Calculated properties

MgV2B6 (P6/mmm) by PBE => net magnetic moment 0.00 μB/atom